{"formula": "PdTl2", "sg": "I4/mcm", "xc": "PBEsol", "density of electronic states g(E) within roughly 0.4 eV on either side of the Fermi level [states/eV per atom]": 0.415}
{"formula": "Ti5GaSi2", "sg": "I4/mcm", "case": "neutral Ti vacancy (14-fold site), 32-atom cell", "xc": "HSE06", "density of electronic states g(E) within roughly 0.4 eV on either side of the Fermi level [states/eV per atom]": 0.697}
{"formula": "Nb4Ag3AuIn4", "sg": "Imm2", "xc": "r2SCAN", "density of electronic states g(E) within roughly 0.4 eV on either side of the Fermi level [states/eV per atom]": 0.838, "E_mix (ref. NbAuIn and NbAgIn, both P63/mmc) [meV per atom]": 0.458}
{"formula": "ordered Ba2IrAl0.75Ga0.25", "sg": "R3m", "xc": "HSE12s", "density of electronic states g(E) within roughly 0.4 eV on either side of the Fermi level [states/eV per atom]": 0.822, "E_mix (ref. Ba2IrAl and Ba2IrGa, both R3m) [meV per atom]": -0.282}
{"formula": "Au3In2Sb", "sg": "C2/m", "case": "neutral Sb-on-Au antisite (site 2 of 2), 36-atom cell", "xc": "HSE06", "density of electronic states g(E) within roughly 0.4 eV on either side of the Fermi level [states/eV per atom]": 0.321}
{"formula": "Co5PtAl8", "sg": "P2/m", "xc": "GAM", "density of electronic states g(E) within roughly 0.4 eV on either side of the Fermi level [states/eV per atom]": 0.619}
{"formula": "NiCu5", "sg": "Amm2", "case": "neutral missing copper atom (V_Cu) (site 3 of 5), supercell size: 36 atoms", "xc": "HISS", "density of electronic states g(E) within roughly 0.4 eV on either side of the Fermi level [states/eV per atom]": 0.250}
{"formula": "TiFeP", "sg": "P-62m", "xc": "LDA", "density of electronic states g(E) within roughly 0.4 eV on either side of the Fermi level [states/eV per atom]": 0.778}
{"formula": "TiV4W", "sg": "F-43m", "case": "substitutional niobium impurity at the tungsten site (Nb_W), 1 out of 4", "xc": "LAK", "density of electronic states g(E) within roughly 0.4 eV on either side of the Fermi level [states/eV per atom]": 1.497}
{"formula": "L12 TiPt3", "sg": "Pm-3m", "case": "Au substituting for Ti, 11.1% Au", "xc": "PBEsol", "density of electronic states g(E) within roughly 0.4 eV on either side of the Fermi level [states/eV per atom]": 0.451}
{"formula": "HfZr2TaSe8", "sg": "C2/m", "case": "neutral zirconium interstitial (Zr_i), supercell size: 24 atoms", "xc": "BEEF-vdW", "density of electronic states g(E) within roughly 0.4 eV on either side of the Fermi level [states/eV per atom]": 0.397}
{"formula": "B4AlSbP2As2", "sg": "Imm2", "xc": "BEEF-vdW", "density of electronic states g(E) within roughly 0.4 eV on either side of the Fermi level [states/eV per atom]": 0.124}